{"compound": "AlHCl2(a) → AlHCl(a) + Cl(a) on the Mo(110) facet", "method": "optB88-vdW//rev-vdW-DF2", "remark": "the same calculation in rev-vdW-DF2 missed its lab check; no saddle was found on the path", "E_max(proposed path) − E(adsorbed reactant) [eV]": 0.00, "energy of the highest point on the proposed path relative to the gas-phase reactant [eV]": -2.54}
{"compound": "SiCl2N(CH3)2* → N(CH3)2* + SiCl2* on hex. MoSi2(10-11) (Si-term.)", "method": "r²SCAN+rVV10//rev-vdW-DF2", "remark": "the same calculation in rev-vdW-DF2 missed its lab check; no saddle was found on the path", "E_max(proposed path) − E(adsorbed reactant) [eV]": 0.53}
{"compound": "splitting of adsorbed cyclo[CH(SiCl2)CHCHCHCH] into adsorbed Cp and adsorbed SiCl2 on the Si-terminated (10-12) facet of TaSi2", "method": "RPBE//rev-vdW-DF2", "remark": "no saddle was found on the path", "E_max(proposed path) − E(adsorbed reactant) [eV]": 0.68}
{"compound": "SiHCl* -> SiH* + Cl* on IrSi(011) with Si termination, in the b < a < c setting", "method": "RPBE//rev-vdW-DF2", "remark": "no saddle, as the path falls straight to the products", "E_max(proposed path) − E(adsorbed reactant) [eV]": 0.30}
{"compound": "the reaction RuCl2(CO)3* → RuCl(CO)3* + Cl* on Al-terminated RuAl(100)", "method": "r²SCAN+rVV10//rev-vdW-DF2", "remark": "the same calculation in rev-vdW-DF2 missed its lab check; it probably has a faster way to split; no saddle, as the path falls straight to the products", "E_max(proposed path) − E(adsorbed reactant) [eV]": 0.25, "energy of the highest point on the proposed path relative to the gas-phase reactant [eV]": -4.32}
{"compound": "AlH(CH3)2F(a) → Al(CH3)2F(a) + H(a) on the Al-terminated (110) face of Al3Ta", "method": "rev-vdW-DF2", "remark": "this method missed its lab check; an earlier saddle may be higher; no saddle was found on the path; the top lies below the separated reactants or products", "E_max(proposed path) − E(adsorbed reactant) [eV]": 0.15}
{"compound": "the reaction W(Cp)* → W* + (Cp)* on W(110)", "method": "RPBE//rev-vdW-DF2", "remark": "no saddle, and the path may rise further", "E_max(proposed path) − E(adsorbed reactant) [eV]": 0.87}
{"compound": "transfer of (CH3)3CNH2 from adsorbed Mo((CH3)3CNH2)(NH) to the Mo/N-terminated β-Mo2N(001) surface to leave adsorbed Mo(NH)", "method": "rev-vdW-DF2", "remark": "this method missed its lab check; no saddle, and the path may rise further", "E_max(proposed path) − E(adsorbed reactant) [eV]": 0.41}
{"compound": "transfer of the cyclic CCHCHCHCH ligand from adsorbed Rh(cyclo[CCHCHCHCH])(C2H4)2 to the Rh(211) surface, giving Rh(C2H4)2* and cyclo[CCHCHCHCH]*", "method": "RPBE//rev-vdW-DF2", "remark": "no saddle, and the path may rise further", "E_max(proposed path) − E(adsorbed reactant) [eV]": 0.58}
{"compound": "the reaction CH3C(O)NCH* → CH3C(O)NC* + H* on Ir(111)", "method": "RPBE//rev-vdW-DF2", "remark": "no saddle, as the path falls straight to the products", "E_max(proposed path) − E(adsorbed reactant) [eV]": 0.33}
{"compound": "the reaction AlH3(N(CH3)3)* → AlH2(N(CH3)3)* + H* on Ru(0001) precovered with 13.8 Al per nm²", "system": "1.02 nm² cell", "method": "optB88-vdW//rev-vdW-DF2", "remark": "the same calculation in rev-vdW-DF2 missed its lab check on clean surfaces' barriers; an adsorbed state may be short-lived; the surface itself rearranges; no saddle, as the path falls straight to the products; further bonds break past the saddle", "E_max(proposed path) − E(adsorbed reactant) [eV]": 0.17}
{"compound": "decomposition AlHBr* → AlBr* + H* over Al-terminated γ-TiAl(110)", "method": "optB88-vdW//rev-vdW-DF2", "remark": "the same calculation in rev-vdW-DF2 missed its lab check; no saddle was found on the path", "E_max(proposed path) − E(adsorbed reactant) [eV]": 0.10}